DFT results

hcp Al, (11-20) facet, thickness t = 21.5 Å by GGA-PBE => electron work function 4.10 eV [measured: Al (Fm-3m): work function 4.28 eV (clean metal electrode)]
Si2CGe in R3m, (11-20) surface, 8.3 Å film by LDA => electron work function 4.62 eV
LiC6 in P6/mmm, hexagonal, (10-10) facet, thickness t = 11.2 Å by WC => electron work function 5.55 eV
MnP-type PtGe in Pnma, orthorhombic, (010) facet, thickness t = 5.5 Å by GGA-PBEsol => electron work function 4.77 eV
PdNiGe in P4/nmm, tetragonal, (001) facet, thickness t = 6.3 Å by WC => electron work function 4.40 eV
Ni2GeSi in P21, (100) surface, 14.0 Å film by r2SCAN+rVV10 => electron work function 4.74 eV
Ti3CN2 in P-3m1, trigonal, (10-10) facet, thickness t = 5.2 Å by GGA-PBEsol => electron work function 3.88 eV
MoSe2, P substituting for Se in a sheet, substitution level 1/24 by GGA-PBEsol (remark: doubtful) => electron work function 5.42 eV
orthorhombic PtSi in Pnma, (010) surface, 7.2 Å film by GGA-PBE => electron work function 4.90 eV [measured: PtSi (Pnma): work function 5.4 eV (approximate mid-value of reported values)]
Hf2Mo2CN in Cmmm, orthorhombic, (100) facet, thickness t = 13.9 Å by GGA-PBEsol => electron work function 3.74 eV
B1 SiC, (001) facet, thickness t = 8.1 Å by GGA-PBE => electron work function 4.68 eV [measured: SiC (alpha, P63mc): work function 4.6 eV (300 K)]
Fe3Ge, (111) film, thickness of about 8 Å, with substitution of the outermost Fe by Pt by GGA-PBE => electron work function 4.89 eV
Ge2BiSbTe5 in Cm, monoclinic, (010) facet, thickness t = 9.2 Å by r²SCAN => electron work function 4.74 eV
costibite (CoSbS), (100) facet, thickness t = 9.1 Å by r²SCAN => electron work function 4.93 eV
ordered W0.5Mo0.5Si2, (010) film, t_film ≈ 8 Å, surface ∥ parent {001}_tet by revPBE+SOC => electron work function 4.36 eV
β-brass (CuZn) in Pm-3m, cubic, (110) facet, thickness t = 14.7 Å by GGA-PBE => electron work function 4.62 eV
orthorhombic Ni2Ge, (010) facet, thickness t = 5.8 Å by r²SCAN => electron work function 4.83 eV
Ni2P2S3Te3 in Cm, monoclinic, sheet, number of layers: 1 by LDA (remark: doubtful) => electron work function 4.88 eV
Ti3SnS8 in P-3m1, trigonal, sheet, 2-layer-thick film by optB88-vdW => electron work function 6.56 eV
MoCrO4 in Cmmm, (100) surface, 9.7 Å film by GGA-PBE (remark: not the ground state) => electron work function 5.46 eV
W, (110) film, thickness of about 13 Å, with substitution of the outermost W by Ag by GGA-PBE => electron work function 4.49 eV
Ti2WSi6 in C2/m, monoclinic, (001) facet, thickness t = 9.1 Å by GGA-PBE => electron work function 4.87 eV
ordered Hf0.5Zr0.5N in P4/mmm, tetragonal, (110) facet, thickness t = 6.8 Å by PW91 => electron work function 2.23 eV
hcp Sc, (0001) facet, thickness t = 5.1 Å by rSCAN => electron work function 3.70 eV [measured: Sc (hcp, P63/mmc): work function 3.5 eV]